First-principles data

Formula & Space group & System & Functional & Remark & Result \\
\hline
amorphous HfO2 on monolayer WS2 & - & O atom (bonded to 3 Hf at 2.01 to 2.28 Å; 2.4 Å from the defect's centre; 3.7 Å into the amorphous HfO2 from the interface) at an O vacancy (charge +2; 2.1 Å into the amorphous HfO2 from the interface) in a stack & HSE06 ΔSCF on HSE06+D3(BJ) geometries & atoms' shifts narrowly missed their lab check; one small model of the interface; includes a wider rearrangement of the stack & ΔBE (O 1s, same atom, with defect minus without) 0.80 eV \\
180° ferroelectric domain wall lying in the (11$\bar{2}$0) plane of wurtzite CuBr & - & the armchair inversion boundary & LDA on r2SCAN+rVV10 geometries & not checked against measurements; the functionals may have ended in unlike forms of the wall; a lower form on the path isn't counted & domain-wall energy -11.1 mJ/m² \\
rutile GeO2 & P42/mnm & As on Ge's site next to N on O's site, charge +1, spin 1/2, about Cs symmetry, nucleus: Ge with 5 O at 1.85 to 1.94 Å and 1 N at 1.93 Å, 1.93 Å from the atom with the most spin & DD-PBE0 on HSE06 geometries & - & ⁷³Ge quadrupolar coupling constant 31.4 MHz; Voronoi atomic spin population ρ -0.007 electrons \\
GaAl3P4 & P-43m & Mn on Ga's site, an ordered alloy & r2SCAN with HSE06 band edges & this method missed its lab check & maximum stable charge state, q$_{max}$ 1 e; q$_{min}$ (lowest stable charge state) -1 e \\
Ge/Ce co-substituted Pca2₁ Hf$_{0.5}$Zr$_{0.5}$O$_2$ (Ge on 3.12% of cation sites, Ce on 3.12% of cation sites) & - & stress-free, one quasi-random Hf15Zr15GeCeO64 cell, uniform polarization reversal through the tetragonal structure & HSE06 on r2SCAN+rVV10 geometries & - & calculated VBM–CBM gap (at the transition state) 4.1 eV \\
bare Al(111) & - & ordered monolayer of the phosphonic acid C12H11O3P (R-PO(OH)2 → RPO3H* + ½ H2, R = biphenyl-4-yl), 3.63 molecules per nm², 1 per cell & optB88-vdW on rev-vdW-DF2 geometries & not checked against measurements; a thicker slab binds a little more weakly & per-molecule reaction energy ΔE$_r$ (from the uncoated surface and gaseous reactant, ΔE$_r$ < 0 favorable) -3.57 eV \\
the gas-phase dissociative electron attachment e⁻ + Mg(OH)(Me-amd) → Mg(OH)⁻ + Me-amd & - & Me-amd: N,N'-dimethylacetamidinato & r2SCAN-D4//ωB97X-D3(BJ) & not checked against measurements & minimum energy thermochemically required for the reaction at 0 K 3.07 eV \\
InGaZnO$_4$ in a low-density amorphous state at 4.75 g/cm³ & - & O atom (neighbours In at 2.05 Å (which has 4 O), In at 2.08 Å (5 O), In at 2.12 Å (6 O)), defect-free, quenched sample 8, 1 eV broadening, energy scale calibrated to ZnO's measured peak & r2SCAN with half a core hole & not checked against measurements; a learned potential made the glass & O K-edge absorption intensity at the top of peak 1 of 3 (as a cross section) 0.80 Mb; σ$_{peak}$ (O K-edge, 2nd of 3 peaks) 1.04 Mb; O K-edge NEXAFS cross section at the 3rd of 3 maxima 0.61 Mb \\